Simulation summary

- In-Ga-Zn oxide (amorphous, 1:2:1 metal atomic ratio), O atom (bonded to 1 In and 2 Ga; 2.84 Å from the defect) at an O vacancy with one H 3.9 Å away (charge -1; as H on metal; the missing O was bonded to 1 In, 2 Ga and 1 Zn; the metals nearest to the vacant site are Ga at 1.8 Å, In at 2.0 Å, In at 2.2 Å, Zn at 2.5 Å and In at 3.2 Å): HSE06 on r2SCAN geometries (remark: such values missed their lab check; a learned potential made the glass; the structure isn't a minimum in HSE06; metals trap two of the electrons, and in HSE06 such forms are almost never as stable as charge +1) quadrupole coupling C_Q of ¹⁷O 5.11 MHz
- m-hafnium oxide, barium–titanium complex (Ba_Hf–Ti_Hf), charge -3, spin 1/2, about C1 symmetry, nucleus: Hf with 7 O at 2.03 to 2.26 Å, 3.34 Å from the atom with the most spin: HSE06 (remark: hardly checked against measurements for such a metal; the isotropic part lacks core polarization) isotropic ¹⁷⁷Hf hyperfine coupling a 7.55 MHz, axial ¹⁷⁷Hf hyperfine coupling b (A∥ = a + 2b) 0.30 MHz
- wurtzite gallium nitride, iron–lithium complex (Fe_Ga–Li_Ga), charge -2, Cs symmetry, local vibrational mode: the 2nd highest of 9, mostly of atoms other than the defect's Li: r²SCAN (remark: may lie within the host's longitudinal optical band) harmonic wavenumber 750 cm-1
- antipolar orthorhombic (Pbca) ZrO2 with S on 1.56% of the anion sites, no external stress, supercell composition Zr32O63S: HSE06 on r2SCAN+rVV10 geometries (remark: not checked against measurements) theoretical band gap (counting any defect levels) 4.40 eV
- intermediate 1 in the scission of the Al-P bond of AlP (cluster model AlCl2(H2O)-PH2) by H3PO4 in an aqueous medium, 3 further explicit waters, etchant at 1 mol/L, a path on which the metal first binds the new group; at this point: with the bond whole and no new group other than water on the metal: B3LYP-D4/C-PCM Al-P distance (bond to the leaving group) 2.559 Å
- gas-phase dissociative ionization e⁻ + W(CO)5(SMe2) → W(CO)4(SMe2) + CO⁺ + 2 e⁻: B2GP-PLYP-D3(BJ)//ωB97X-D3(BJ) (remark: not checked against measurements) thermochemical threshold energy at 0 K 15.93 eV
- amorphous InZnO_x (In/Zn = 2/1), O atom (neighbours Zn at 2.03 Å (which has 4 O), Zn at 2.08 Å (4 O), In at 2.09 Å (5 O), In at 2.17 Å (5 O); 3.36 Å from the defect) at an O vacancy (charge +2; the missing O was bonded to 3 In; nearest metals In at 2.0 Å, In at 2.3 Å, Zn at 3.3 Å, In at 3.3 Å and In at 3.6 Å): r²SCAN (remark: not checked against measurements; a learned potential made the glass; the structure isn't a minimum in HSE06; includes a lasting rearrangement of the glass; without the cell's charged background, about 0.2 eV higher per unit of positive charge; with the core hole its sign may differ) initial-state O 1s binding-energy shift (relative to its element's mean in the defect-free film) -0.03 eV, initial-state O 1s binding-energy shift (relative to the same atom without the defect) -0.32 eV
- hexagonal lanthanum oxide, substitutional copper impurity at the lanthanum site (Cu_La), charge +1, spin 1/2, about C1 symmetry, nucleus: La with 7 O at 2.33 to 2.78 Å, 2.78 Å from the atom with the most spin: HSE06 (remark: a lower, rearranged state exists; the isotropic part lacks core polarization) isotropic ¹³⁹La hyperfine coupling a -12.3 MHz, axial ¹³⁹La hyperfine coupling b (A∥ = a + 2b) -1.05 MHz
- dimerized Si(100)-(2×1), θ(H) = 1 ML, one H on every dimer atom, reaction Si-H* + Mn(iPr-amd)2 → Si-Mn(iPr-amd)* + HiPr-amd (ligand exchange on a hydrogen-ended surface; iPr-amd = N,N'-diisopropylacetamidinato), lateral cell area of 1.18 nm²: transition-state theory on HSE06-D3(BJ)//r2SCAN+rVV10 (remark: not checked against measurements; crowded by its periodic images; the products lie above the transition state) log10 of the rate constant of crossing the barrier in s⁻¹ (from the adsorbed state, 100 °C) 5.4, log10 of the rate constant of crossing the barrier in s⁻¹ (from the adsorbed state, 200 °C) 6.9, log10 of the rate constant of crossing the barrier in s⁻¹ (from the adsorbed state, 300 °C) 7.9, log10 of the rate constant of crossing the barrier in s⁻¹ (from the adsorbed state, 400 °C) 8.6
- ring species CH(SiI2)CHCHCHCH adsorbed on HfSi(210) with Si as the outermost layer (b axis shortest, a axis longest): r2SCAN+rVV10//rev-vdW-DF2 (remark: the same calculation in rev-vdW-DF2 missed its lab check) formation energy (against HI(g), SiH4(g), CH4(g) and H2(g)) 2.29 eV
- otherwise adsorbate-free InN(11-20) surface, reaction NH3(g) + C2H5* → NH2* + C2H6(g) (exchange with a surface group; the molecule's H atom bonds to the surface group's C atom, and the rest of the molecule stays on the surface) at a surface In atom, N-H at a neighbouring site, 1.40 nm² periodic surface cell: r2SCAN+rVV10 Bader charge of the reacting C atom at the transition state -0.45 e, Bader charge of the reacting N atom at the transition state -1.18 e, Bader charge of the reacting H atom at the transition state 0.36 e
- α-molybdenum ditelluride, substitutional beryllium impurity at the molybdenum site (Be_Mo): DD-RSH-CAM distance from the Be atom to its nearest neighbour, Te (charge -2) 2.52 Å, displacement of the Be atom from the lattice site (charge -2) 1.31 Å